Computed values

[r2SCAN meta-GGA] amorphous 1:1:2 indium-gallium-zinc oxide, Zn atom (bonded to 4 O; 2.55 Å from the defect) at an O vacancy (charge +2; the missing O was bonded to 1 Ga and 2 Zn; nearest metals Zn at 2.4 Å, Zn at 2.5 Å, Ga at 3.0 Å, Zn at 3.1 Å and Ga at 3.3 Å) (remark: such values missed their lab check; a learned potential made the glass): quadrupole coupling C_Q of ⁶⁷Zn = 45.1 MHz, field-gradient asymmetry η = 0.27
[HSE06 on r2SCAN geometries] amorphous Ga-Zn oxide (Ga:Zn = 1:5), Zn atom (bonded to 4 O at 1.90 to 1.98 Å), defect-free, quenched sample 6 (remark: such values missed their lab check; a learned potential made the glass): quadrupole coupling C_Q of ⁶⁷Zn = -18.4 MHz
[HSE06 on r2SCAN geometries] amorphous indium-zinc oxide (1:5 In:Zn), Zn atom (bonded to 4 O; 3.09 Å from the defect) at an O vacancy holding one H (charge +1; as H on metal; the missing O was bonded to 4 Zn; nearest metals Zn at 1.9 Å, Zn at 2.0 Å, Zn at 2.1 Å, Zn at 3.1 Å and Zn at 3.1 Å) (remark: such values missed their lab check; a learned potential made the glass): quadrupole coupling C_Q of ⁶⁷Zn = 31.8 MHz
[r2SCAN meta-GGA] amorphous 2:1:3 indium-gallium-zinc oxide, Zn atom (bonded to 4 O; to 5 O without the defect; 2.53 Å from the defect) at an O vacancy (charge +2; the missing O was bonded to 2 Ga and 2 Zn; nearest metals Ga at 1.9 Å, Zn at 2.4 Å, Ga at 2.4 Å, Zn at 2.5 Å and Zn at 3.6 Å) (remark: such values missed their lab check; a learned potential made the glass; includes a lasting rearrangement of the glass): quadrupole coupling C_Q of ⁶⁷Zn = 24.9 MHz, field-gradient asymmetry η = 0.44